product complex (PC) for the abstraction WF6(g) + CH3(g) → WF5(g) + CH3F(g), spin multiplicity 2 by PW6B95-D3(BJ)//ωB97X-D3(BJ) (remark: not checked against measurements; strong spin-orbit coupling is left out) -> enthalpy at 298 K relative to the separated reactants -33.3 kJ/mol
CH2CCH2(a) → CH2CCH(a) + H(a) on the Cu(111) facet by rev-vdW-DF2 (remark: this method missed its lab check) -> activation barrier from the adsorbed reactant 1.08 eV, energy of the transition state relative to the gas-phase reactant 0.45 eV
titanium silicate model compound Si(OH)3-OTi(OH)3 undergoing Si–O cleavage by HF combined with H3O⁺ in aqueous medium, 1 M pre-complexed etchant, +3 explicit H2O, associative route by ωB97M-V/SMD//B3LYP-D4 (remark: this method missed its lab check; includes the metal's uptake of water; the metal may hold too few waters; forms with a further bridge, which can be much lower, were left out) -> Gibbs energy of the reactant complex relative to the separated reactants (25 °C) 9.9 kJ/mol, Gibbs energy of the first transition state relative to the separated reactants (Si-F forms, 25 °C) 43.0 kJ/mol, Gibbs energy of the first intermediate relative to the separated reactants (adduct, 25 °C) 16.4 kJ/mol, Gibbs energy of the second transition state relative to the separated reactants (H transfer, 25 °C) 20.5 kJ/mol, Gibbs energy of the second intermediate relative to the separated reactants (adduct, 25 °C) 8.8 kJ/mol, Gibbs energy of the third transition state relative to the separated reactants (H transfer, 25 °C) 37.0 kJ/mol
an isolated pair of neutral Cu and Rh atoms, lowest electronic state found, relative to the separate atoms by scalar-relativistic CCSD(T) (remark: not checked against measurements) -> interaction energy (0.3 Å apart) 8269.7 eV, interaction energy (0.35 Å apart) 5555.1 eV, interaction energy (0.4 Å apart) 3846.4 eV, interaction energy (0.45 Å apart) 2757.3 eV, interaction energy (0.6 Å apart) 1053.1 eV, interaction energy (0.7 Å apart) 576.4 eV
gas-phase dissociative ionization e⁻ + SiMe2(OSiMe3)2 → (CH3)2SiOSi(CH3)2OSi(CH3)3⁺ + CH3 + 2 e⁻, parent molecule: octamethyltrisiloxane by PBE0-D3(BJ)//ωB97X-D3(BJ) (remark: not checked against measurements) -> thermochemical threshold energy at 0 K 9.44 eV
amorphous phase of In-Ga-Zn-O with 4:2:3 cation stoichiometry, In atom (bonded to 5 O; 2.38 Å from the defect) at an O vacancy (charge +2; the missing O was bonded to 3 In; nearest metals In at 2.3 Å, In at 2.4 Å, In at 2.7 Å, Ga at 3.0 Å and Zn at 3.1 Å) by HSE06 on r2SCAN geometries (remark: such values missed their lab check, which had only other elements; a learned potential made the glass; includes a lasting rearrangement of the glass) -> quadrupole coupling C_Q of ¹¹⁵In 269 MHz
gaseous MoO2Cl(OtBu), name: (tert-butoxo)chlorodioxomolybdenum by ωB97X-D3(BJ) -> Hirshfeld charge on the Mo atom 0.92 e, Hirshfeld charge on each lone O on the central Mo -0.34 e, Hirshfeld charge on the Cl atom -0.19 e, Hirshfeld charge on the tert-butoxo ligand -0.05 e
H_i in a-InGaZnO4 (quench rate 3 K/ps), H attached to Zn at a distance of 1.82 Å, q = 0, no O closer to H than the one at 2.52 Å by r2SCAN (remark: a learned potential made the glass) -> Bader charge of H -0.07 e